Formula, Case, Method, Remark, Core-level Hf 4f7/2 binding-energy shift (relative to the substrate's own line) [eV]
"hydroxylated monoclinic HfO2(001), with 7.6 bridging OH per nm²", "surface Hf atom (bonded to 6 O, and to O of the adsorbate; 1.0 Å below the adsorbate-free surface's top heavy atom) beside reacted acetylacetone (enol) (split into C5H7O2 (on Hf) and H (on O)), coverage 0.95 per nm²", PBEsol ΔSCF on r²SCAN+rVV10 geometries, "its lab check passed, but had no case like this; other products may be lower; less sure for a transition metal in a compound", 0.28